* SrTiO3 glass, reaction Ti-O + HF → Ti-F + H-O of one molecule with one Ti-O bond, single representative site, bond length 1.8 Å, nearest neighbors 4 O for the attacked Ti and 1 Ti and 3 Sr for the leaving O, whose other bonds lie at 109°, 114° and 124° to the breaking bond: r²SCAN+rVV10 (remark: this method missed its lab check on reaction energies; a learned potential made the glass; other bonds change too; the search is unsure in glasses with a metal; the molecule falls apart with no barrier; the attacked bond doesn't fully break) reaction free energy (25 °C, 1 bar of each gas) -0.41 eV, reaction free energy (400 °C, 1 bar of each gas) 0.18 eV, reaction free energy (900 °C, 1 bar of each gas) 0.94 eV